EAM (force field) predicts that Ni8Pt2Pd (C2/m) has a minimum optical phonon frequency ω_min at the Γ point (imaginary modes negative) of 92.16 cm⁻¹.
PET-OMat-S (machine-learned potential) predicts that Al4CuPt2 (C2/m) has a minimum optical phonon frequency ω_min at the Γ point (imaginary modes negative) of 68.46 cm⁻¹.
PBEsol gives Ga2AgSc2 (P4/mbm) a minimum optical phonon frequency ω_min at the Γ point (imaginary modes negative) of 61.59 cm⁻¹.
r2SCAN predicts that MoWNb2 (Fm-3m) has a minimum optical phonon frequency ω_min at the Γ point (imaginary modes negative) of 173.8 cm⁻¹.
MACE-MPA-0+D3(BJ) (machine-learned potential) gives Zn2Ca4N2AsP (Pm) a minimum optical phonon frequency ω_min at the Γ point (imaginary modes negative) of 71.56 cm⁻¹.
PET-OMat-S (machine-learned potential) gives Rh3Ca2P (R-3m) a minimum optical phonon frequency ω_min at the Γ point (imaginary modes negative) of 51.40 cm⁻¹.
PET-OMat-S (machine-learned potential) gives Mg4BeS5 (R3m) a minimum optical phonon frequency ω_min at the Γ point (imaginary modes negative) of 48.30 cm⁻¹.
r2SCAN+D3(BJ) predicts that C7H9N (C2/c) (under an applied pressure of 3 GPa) (remark: doubtful: the cell isn't fully relaxed) has a minimum optical phonon frequency ω_min at the Γ point (imaginary modes negative) of 38.98 cm⁻¹.
HSE06 gives MnNi5 (P-62m) (remark: doubtful) a minimum optical phonon frequency ω_min at the Γ point (imaginary modes negative) of -247.5 cm⁻¹.
PET-OMAD-S (machine-learned potential) predicts that AuPd2Ba4 (R-3m) has a minimum optical phonon frequency ω_min at the Γ point (imaginary modes negative) of 41.19 cm⁻¹.
SevenNet-0 (machine-learned potential) predicts that LuMg2SbO6 (R3) has a minimum optical phonon frequency ω_min at the Γ point (imaginary modes negative) of 145.1 cm⁻¹.
HSE06 predicts that Ta2MoHfSi4 (Pmmm) has a minimum optical phonon frequency ω_min at the Γ point (imaginary modes negative) of -113.4 cm⁻¹.
EAM (force field) gives AgMo (R-3m) a minimum optical phonon frequency ω_min at the Γ point (imaginary modes negative) of 78.03 cm⁻¹.
SevenNet-l3i5 (machine-learned potential) gives Pb2Ga4Ba3 (C2/m) a minimum optical phonon frequency ω_min at the Γ point (imaginary modes negative) of 31.50 cm⁻¹.
PBEsol gives NpI3 (P6_3/m) (remark: not the ground state) a minimum optical phonon frequency ω_min at the Γ point (imaginary modes negative) of 54.95 cm⁻¹.
rVV10 gives Hf2VS2Se4 (P-3m1) a minimum optical phonon frequency ω_min at the Γ point (imaginary modes negative) of 19.52 cm⁻¹.